{"compound": "Cl₄HIn₄O₆Sc", "space_group": "P2₁/m", "method": "optB86b-vdW", "magnetic moment per atom [Bohr magnetons per atom]": 0.00}
{"compound": "AlGe₂Te₃Zr₃", "space_group": "Pmm2", "method": "r²SCAN+rVV10", "magnetic moment per atom [Bohr magnetons per atom]": 0.00}
{"compound": "Mg4ZnO5", "space_group": "Cmmm", "method": "r2SCAN", "formation energy from the elements [eV atom⁻¹]": -2.71}
{"compound": "N₁₉Nb₃Zr₁₆", "space_group": "R-3", "method": "r2SCAN", "magnetic moment per atom [Bohr magnetons per atom]": 0.00}
{"compound": "Ni₁₈Pd₃Ta₇", "space_group": "P2₁/m", "method": "r2SCAN", "crystal density [g/cm^3]": 12.52, "formation energy ΔE_cp relative to the most competing phases [meV atom⁻¹]": 42, "E_coh [eV atom⁻¹]": 5.74, "D(E_F) [per eV per atom]": 0.59}
{"compound": "LaPdGe", "space_group": "I41md", "method": "r2SCAN", "calculated bandgap energy [eV]": 0.00}
{"compound": "Cs₂PdTe₂", "space_group": "Pmmn", "system": "H at an interstitial site", "method": "the study of a defect (r²SCAN+rVV10, against HSE06's band edges, with one trapped carrier's self-interaction removed)", "defect formation energy for a midgap Fermi level, minimized over the allowed atomic chemical potentials [eV]": 1.56}
{"compound": "Ge2Ir4O3", "space_group": "P-1", "system": "no spin", "method": "r2SCAN", "V/N [A^3/atom]": 14.4}